Computed values

When the reaction F* + H* → HF(g) (recombinative desorption) at the two atoms of one dimer (Ge-F and Ge-H) on otherwise clean Ge(001)-2×1 (2.56 nm² cell) is calculated with RPBE//r2SCAN+rVV10 (remark: not checked against measurements), the E_rxn to fully separated products is 1.02 eV, the reaction energy to the adsorbed products, before desorption is 1.01 eV and the energy cost of desorbing the gaseous product from the surface is 0.01 eV.
When the reaction O-VO(OiPr)2* → O-VO(OH)(OiPr)* + MeCH=CH2 (alkene elimination; following O-H* + VO(OiPr)3 → O-VO(OiPr)2* + iPrOH; the grafted V is bonded to one O of the surface) on alpha-cristobalite SiO2 (101) surface, single silanol coverage 4.9 /nm² (periodic surface cell, 1.63 nm²) is calculated with RPBE//r2SCAN+rVV10 (remark: not checked against measurements), the E_rxn to fully separated products is 0.59 eV, the reaction energy to the separated products at the best site found is 0.36 eV, the reaction energy to the adsorbed products, before desorption is 0.57 eV and the energy cost of desorbing the gaseous product from the surface is 0.02 eV.
When CH3CH2OH* → CH2CH2OH* + H* on Mo(110) precovered with 8.9 Cl/nm² (cell cross-section 1.12 nm^2) is calculated with optB88-vdW//rev-vdW-DF2 (remark: not checked against measurements; the layer rearranges into a higher form than its reference, and a lower one may exist), the ΔE of reaction with adsorbates at infinite separation is 1.12 eV.
When the reaction CF3C(O)2CHC(CF3)O* → hfac* + O* on Rh(100) (hfac: hexafluoroacetylacetonate) is calculated with rev-vdW-DF2 (remark: not checked against measurements), the ΔE of reaction with adsorbates at infinite separation is -0.67 eV.
When the reaction Co(tmeda)* → Co(CH3N(CH2)CH2CH2N(CH3)CH3)* + H* on Al/Co-terminated CoAl(110) precovered with 5.5 AlCl per nm² (0.91 nm² cell, tmeda: tetramethylethylenediamine) is calculated with rev-vdW-DF2 (remark: this method puts whole depositions too far uphill; an adsorbed state may be short-lived), the ΔE of reaction with adsorbates at infinite separation is -0.07 eV.
When the reaction Cu(iPr-amd)* → Cu(CH3CH(CH3)NC(CH3)NC(CH3)CH3)* + H* on Al/Cu-terminated θ-CuAl2(101) (iPr-amd: N,N'-diisopropylacetamidinate) is calculated with RPBE//rev-vdW-DF2 (remark: this method puts whole depositions too far uphill), the ΔE of reaction with adsorbates at infinite separation is 0.53 eV.
When the reaction Ir(cod)(Cp)* → Ir(cyclo[CH2CH2CHCHCH2CHCHCH])(Cp)* + H* on Ir(100) (cod: 1,5-cyclooctadiene) is calculated with RPBE//rev-vdW-DF2 (remark: this method puts whole depositions too far uphill; an adsorbate's ring lies on the surface, and has nearly left its metal), the ΔE of reaction with adsorbates at infinite separation is -1.65 eV.
When the reaction Si-O + NH3 → Si-NH2 + H-O of one molecule with one Si-O bond in borosilicate glass (BSG) with 4 B atoms per 15 Si atoms (Si30B8O72 cell) (at one 1.62 Å bond selected for a low transition-state energy, attacked Si coordinated by 4 O, leaving O by 1 B and 1 Si, Si–O–B angle 126°) is calculated with rev-vdW-DF2 on r2SCAN+rVV10 geometries (remark: the same calculation in r2SCAN+rVV10 missed its lab check on reaction energies; the glass is a bond-switching model; other bonds change too), the reaction energy relative to the gas-phase molecule and the pristine glass (negative = exothermic) is 0.26 eV.
We ran r2SCAN+rVV10//rev-vdW-DF2 on cleavage of hydrogen from surface-bound CHOH, with COH and H both staying adsorbed, on Ni2Al3(10-11) terminated by aluminum (remark: not checked against measurements) and found that its ΔE of reaction with adsorbates at infinite separation is -0.01 eV.
We ran r2SCAN+rVV10//rev-vdW-DF2 on the CHCHCHCHCH* + O* → CHCHCHCHC* + OH* step on the (111) surface of Pt (remark: not checked against measurements) and found that its ΔE of reaction with adsorbates at infinite separation is -0.11 eV.
We ran r2SCAN+rVV10//rev-vdW-DF2 on the reaction SiH2I2* → SiH2I* + I* on Co/Si-terminated CoSi(100) precovered with 1.9 (Cp) per nm² (1.56 nm² cell) (remark: not checked against measurements; it may split as it lands; the slab's lower magnetic state isn't used) and found that its ΔE of reaction with adsorbates at infinite separation is -0.55 eV.
We ran r2SCAN+rVV10//rev-vdW-DF2 on dissociation of adsorbed CH4 into CH3* and H* on the Al/Rh-terminated (110) surface of RhAl at a CH3 precoverage of 7.9 nm⁻² (cell cross-section 1.01 nm^2) (remark: not checked against measurements) and found that its ΔE of reaction with adsorbates at infinite separation is 0.97 eV.
We ran r2SCAN on r2SCAN+rVV10 geometries on the reaction Ta-N + CH3OH → Ta-OCH3 + H-N of one molecule with one Ta-N bond in glassy Ta3N5 (for one 2.11 Å bond chosen for a low-energy transition state, attacked Ta bonded to 6 N, leaving N bonded to 4 Ta at 95°, 119° and 148° to that bond) (remark: the same calculation in r2SCAN+rVV10 missed its lab check on reaction energies; a learned potential made the glass; other bonds change too; the search is unsure in glasses with a metal; the attacked bond doesn't fully break) and found that its reaction energy relative to the gas-phase molecule and the pristine glass (negative = exothermic) is 0.92 eV.
When the reaction TiCp2* → Ti(Cp)* + (Cp)* on N/Ti-terminated TiN(100) is calculated with RPBE//rev-vdW-DF2 (remark: this method puts whole depositions too far uphill), the ΔE of reaction with adsorbates at infinite separation is -0.03 eV.
We ran RPBE//rev-vdW-DF2 on the reaction HI* → H* + I* on Ru(0001) precovered with 1.3 PhEt per nm² (1.59 nm² cell, PhEt: ethylbenzene) (remark: not checked against measurements) and found that its ΔE of reaction with adsorbates at infinite separation is -2.19 eV.
When the reaction O-H* + (O)2Zr(NMe2)2* → (O)3Zr(NMe2)* + HNMe2 (later ligand exchange; following O-H* + Zr(NMe2)4 → O-Zr(NMe2)3* + HNMe2 and then O-H* + O-Zr(NMe2)3* → (O)2Zr(NMe2)2* + HNMe2; the grafted Zr is bonded to two O and one OH of the surface) on hydroxylated α-Al2O3(0001), with 15.3 bridging OH per nm² (slab area 1.37 nm² per cell) is calculated with HSE06-D3(BJ)//r2SCAN+rVV10 (remark: not checked against measurements), the energy of the separated products relative to the initial state is 0.06 eV, the reaction energy to the adsorbed products, before desorption is -0.91 eV and the ΔE for desorption of the volatile product is 0.97 eV.
We ran r2SCAN on r2SCAN+rVV10 geometries on the reaction Si-O + H2S → Si-SH + H-O of one molecule with one Si-O bond in porous organosilicate glass (SiCOH) with two methyl groups to three Si (modelled as Si27C18O45H54) (mean over 3 typical bonds) (remark: the same calculation in r2SCAN+rVV10 missed its lab check on reaction energies; the glass is a bond-switching model) and found that its reaction energy relative to the gas-phase molecule and the pristine glass (negative = exothermic) is 1.07 eV.
We ran r2SCAN+rVV10//rev-vdW-DF2 on EtCp–SiH bond scission in adsorbed cyclo[C(CH2CH3)(SiH)CHCHCHCH] on Co/Si-terminated CoSi2(110) (both fragments adsorbed) (remark: not checked against measurements) and found that its ΔE of reaction with adsorbates at infinite separation is -0.74 eV.
When the etch step (*N)2(*NH)SiCl + HF(g) + H2O(g) → (*N)2SiClF···*NH2 + H2O(g) (HF adding across the Si-N back bond (to *NH), with H2O as the proton's relay) on β-Si3N4(0001) with 6.0 NH2 and 6.0 NH per nm² (1.50 nm² cell) is calculated with HSE06-D3(BJ)//r2SCAN+rVV10 with a ωB97M-V cluster correction (remark: not checked against measurements; other bonds change too), the energy of reaction for infinitely separated reactants and products is -0.98 eV.
We ran RPBE//r2SCAN+rVV10 on the reaction O-HfCl3* + O → O-HfOCl2* + Cl (ligand's substitution by a radical; following O-H* + HfCl4 → O-HfCl3* + HCl; the grafted Hf is bonded to two O and one OH of the surface) on hydroxylated m-HfO2(-111) slab carrying 2.3 terminal OH and 2.3 bridging OH groups per square nanometre (slab area 1.31 nm² per cell) (remark: not checked against measurements) and found that its energy of reaction ΔEr (reactants and products both separated) is -0.73 eV.
When CHNH2* → CHNH* + H* on η2-CuAl(001) (Al/Cu-terminated, axis convention b < c < a) is calculated with rev-vdW-DF2 (remark: not checked against measurements), the ΔE of reaction with adsorbates at infinite separation is -0.16 eV.
When the reaction Si-Si + NH3 → Si-NH2 + H-Si of one molecule with one Si-Si bond in glassy SiO_x at x = 1.75 (Si40O70 structural model) (local geometry of one site picked for a low-lying saddle point: 2.37 Å bond from the attacked Si (bound to 2 O, 2 Si) to the leaving Si (bound to 3 O, 1 Si, angles to the bond 103°, 112° and 117°)) is calculated with r2SCAN+rVV10 (remark: this method missed its lab check on reaction energies; the glass is a bond-switching model; other bonds change too), the reaction energy relative to the gas-phase molecule and the pristine glass (negative = exothermic) is -0.27 eV.
When the reaction CH3* + H* → CH4(g) (recombinative desorption) at two top atoms that face each other across a trough (Al-CH3 and As-H) on (110) surface of AlAs, otherwise clean (slab area 1.36 nm² per cell) is calculated with HSE06-D3(BJ)//r2SCAN+rVV10 (remark: not checked against measurements), the energy of the separated products relative to the initial state is -0.34 eV, the reaction energy to the adsorbed products, before desorption is -0.58 eV and the ΔE for desorption of the volatile product is 0.25 eV.
When the reaction Ca-O + NH3 → Ca-NH2 + H-O of one molecule with one Ca-O bond in amorphous CaMgSi2O6 (at one 2.31 Å bond picked for a low transition state and for a low product, with the attacked Ca bonded to 6 O, and the leaving O to 1 Si and 2 Ca at angles of 108° and 132° to the bond) is calculated with rev-vdW-DF2 on r2SCAN+rVV10 geometries (remark: the same calculation in r2SCAN+rVV10 missed its lab check on reaction energies; a learned potential made the glass; other bonds change too; the search is unsure in glasses with a metal; the attacked bond doesn't fully break), the reaction energy relative to the gas-phase molecule and the pristine glass (negative = exothermic) is 0.64 eV.
We ran rev-vdW-DF2 on the MoSi2(110) surface step CH3CH2CH(a) → CH3CH2C(a) + H(a) (tetragonal phase, Mo/Si-terminated) (remark: not checked against measurements) and found that its ΔE of reaction with adsorbates at infinite separation is -0.35 eV.
When the reaction Ge-O + HBr → Ge-Br + H-O of one molecule with one Ge-O bond in glassy GeO2 (attack at the Ge of one GeO4 unit, 1.76 Å bond taken as typical, leaving O shared by 2 Ge with a bridging angle of 116°) is calculated with rev-vdW-DF2 on r2SCAN+rVV10 geometries (remark: the same calculation in r2SCAN+rVV10 missed its lab check on reaction energies; a learned potential made the glass; the attacked bond doesn't fully break), the reaction energy relative to the gas-phase molecule and the pristine glass (negative = exothermic) is 0.44 eV.
We ran RPBE//rev-vdW-DF2 on Hf(NH2)F* → Hf(NH)F* + H* on Hf/N-terminated HfN(100) (remark: this method puts whole depositions too far uphill) and found that its ΔE of reaction with adsorbates at infinite separation is -0.40 eV.
When the reaction In-O + NH3 → In-NH2 + H-O of one molecule with one In-O bond in glassy In2O3 (mean of representative bonds, n = 3) is calculated with rev-vdW-DF2 on r2SCAN+rVV10 geometries (remark: the same calculation in r2SCAN+rVV10 missed its lab check on reaction energies; a learned potential made the glass; the search is unsure in glasses with a metal; at some sites the attacked bond doesn't fully break; at some sites it includes a lasting rearrangement of the glass), the reaction energy relative to the gas-phase molecule and the pristine glass (negative = exothermic) is 2.09 eV.
We ran r2SCAN+rVV10 on the etch step *TiF + *O + HF(g) + H2O(g) → *TiF-F + *O-H + H2O(g) (HF splitting its H-F bond over TiF and O, with H2O as the proton's relay) on fluorinated rutile TiO2(110) surface with 5.2 terminal and 5.2 bridging F atoms per nm² (1.15 nm^2 surface supercell) (remark: not checked against measurements; an adsorbed atom ends beneath the surface; other bonds change too; sensitive to the slab's thickness; the surface is metastable, as it has a lower form) and found that its overall reaction energy at the most favorable site found, separated reactants to separated products is 0.07 eV.
When the reaction cyclo[CCHCHCHCH]* → cyclo[CCCHCHCH]* + H* on Si/Ti-terminated C54-TiSi2(131) (axes a < b < c) is calculated with RPBE//rev-vdW-DF2 (remark: not checked against measurements), the ΔE of reaction with adsorbates at infinite separation is 0.23 eV.
When the reaction W((CH3)3CN)2(N(CH3)2)2* → W(CH3C(CH2)(CH3)N)((CH3)3CN)(N(CH3)2)2* + H* on Si-terminated tetragonal WSi2(112) is calculated with RPBE//rev-vdW-DF2 (remark: this method puts whole depositions too far uphill), the ΔE of reaction with adsorbates at infinite separation is -0.19 eV.
We ran ωB97M-V//r2SCAN+rVV10 on the etch step *OH + *OH → *O + H2O(g) (H2O forming from OH and a neighbouring OH; once the site has reacted with 2 HF) on NiO(100) at zero adsorbate coverage (1.38 nm^2 surface supercell) (remark: not checked against measurements; no Hubbard U; other bonds change too; the initial surface may have a lower form; the reference surface relaxed to a lower form) and found that its reaction energy to the separated products, at the best site found is 0.83 eV.